Simulation summary

crystal	case	method	remark	result
Ir adatom on the (210) surface of fcc Ir	larger surface supercell with 180 sites in total, non-reconstructed	PBEsol	not checked against measurements; this ideal face wouldn't be stable in equilibrium	formation energy (against the bulk) -0.23 eV
BH2 adsorbate on Rh(211) predosed with 1.7 hfac per square nanometre	1.78 nm² cell, hfac: hexafluoroacetylacetonate	optB88-vdW//rev-vdW-DF2	the same calculation in rev-vdW-DF2 missed its lab check on clean surfaces; the layer has a lower arrangement that the search missed; the search may have missed a lower arrangement of the layer	formation energy (against BH3(g) and H2(g)) -2.26 eV